[r2SCAN ΔSCF on r2SCAN+rVV10 geometries] (101) face of alpha-cristobalite (SiO2) bearing 4.9 NH2 groups per square nanometer, C atom (in CHO; bonded to H and O, and to N of the surface) of reacted CO (turned into CH2NO (with NH2 from the slab, on Si)), adsorbate coverage of 0.61 per nm² (remark: not checked against measurements; one of several forms of this termination; the surface is metastable, as it has a lower form; other products may be lower): initial-state part of the C 1s shift (relative to C bonded to O in gaseous CO) = -0.95 eV
[r2SCAN on HSE06 geometries] monoclinic HfO2 (space group P21/c), Sn on Hf's site next to interstitial Li, charge 0, spin 1/2, about C1 symmetry, nucleus: O with 3 Hf at 2.11 to 2.24 Å and 1 Sn at 2.20 Å, 2.2 Å from the atom with the most spin (remark: this charge is never the stable one): quadrupole coupling eQVzz/h of ¹⁷O = -1.80 MHz, net spin on the atom (in its Voronoi cell) = 0.059 electrons